First-principles data

FrPb2F5 (space group I4/mmm) was studied in r2SCAN+rVV10, where its average Bader volume of Fr equals 33.7 Å3, its average Bader volume of Pb equals 22.3 Å3 and its average Bader volume of F equals 14.8 Å3. Within r2SCAN+rVV10, Dy₇C₂OI₁₂ (space group P1̄, no. 2) is found to have an average Bader volume of Dy of 16.9 Å3, an average Bader volume of C of 14.9 Å3, an average Bader volume of O of 12.3 Å3 and an average Bader volume of I of 47.8 Å3. the barium mercury bromide BaHg₂Br₆ (space group C2/c, no. 15) was studied in r2SCAN+rVV10, where its average Bader volume of Ba equals 27.7 Å3, its average Bader volume of Hg equals 25.1 Å3 and its average Bader volume of Br equals 36.9 Å3. the silver ruthenium oxide Ag₂Ru₂O₇ (space group Fd3̄m, no. 227) was studied in DFT-r2SCAN, where its average Bader volume of Ag equals 15.3 Å3, its average Bader volume of Ru equals 9.6 Å3 and its average Bader volume of O equals 11.2 Å3.